Compound & Symmetry & Theory & Result \\
\hline
Fr2NpO3 & Cmc21 & r2SCAN+U & average Bader charge of Fr 0.83 e; average Bader charge of Np 2.32 e; average Bader charge of O -1.33 e \\
GaAl4 & I4/mmm & DFT-r2SCAN & imaginary part of the dielectric constant due to interband transitions at 0.5 eV 213; imaginary part of the dielectric constant due to interband transitions at 0.75 eV 68; imaginary part of the dielectric constant due to interband transitions at 1 eV 32; imaginary part of the dielectric constant due to interband transitions at 1.25 eV 22; imaginary part of the dielectric constant due to interband transitions at 1.5 eV 43; imaginary part of the dielectric constant due to interband transitions at 2 eV 29 \\
CuRhS$_{4}$Si & Imma & DFT-r2SCAN & r2SCAN band gap before spin-orbit correction 1.08 eV \\
V12PtSi3 & Pmmm & DFT-r2SCAN & elastic tensor component C$_{11}$ 353 GPa; elastic tensor component C$_{12}$ 139 GPa; elastic tensor component C$_{13}$ 149 GPa; elastic tensor component C$_{22}$ 380 GPa; elastic tensor component C$_{23}$ 128 GPa; elastic tensor component C$_{33}$ 374 GPa \\
La2CuZnSi2 & P-6m2 & DFT-r2SCAN & bare intraband plasma frequency ħω_p 2.74 eV; smallest principal Drude plasma energy ħω_p 1.09 eV; ħω of the lowest plasmon 13.36 eV; solar energy absorption of an opaque layer 53 %; daylight transmission at 10 nm thickness 32 %; width of the hyperbolic region 0.00 eV \\
IrZn$_{8}$ & I4/mmm & DFT-r2SCAN & electron occupation of the 5d subshell per iridium atom 8.7; occupied Ir 5d band center relative to the Fermi level -2.64 eV; electron occupation of the 3d subshell per zinc atom 10; occupied Zn 3d band center relative to the Fermi level -7.89 eV \\
CuHfRuSc & P4mm & DFT-r2SCAN & volume 17 A^3/atom \\
C$_{26}$H$_{26}$Cd$_{2}$N$_{4}$O$_{10}$ & P-1 & r2SCAN+rVV10 & elastic tensor component C$_{11}$ 29.7 GPa; elastic tensor component C$_{12}$ 11.6 GPa; elastic tensor component C$_{13}$ 17.4 GPa; elastic tensor component C$_{22}$ 19.1 GPa; elastic tensor component C$_{23}$ 14.5 GPa; elastic tensor component C$_{33}$ 48.3 GPa \\